With DFT (LDA), we obtain for SiSn [P3m1] a hole mass (harmonic mean over directions) of 0.141 m_e.

With DFT (LDA), we obtain for ScTlMo2O8 [P-3m1] (+2.4% uniaxial strain along [0001]) (remark: doubtful) a hole mass (harmonic mean over directions) of 2.656 m_e.

With DFT (PBEsol), we obtain for Cs2Ca2Cl5Br [Cmmm] (remark: doubtful) a hole mass (harmonic mean over directions) of 1.661 m_e.

Calculations on CdAlS2Cl [P2/m] with DFT (r2SCAN) yield a hole mass (harmonic mean over directions) of 0.802 m_e.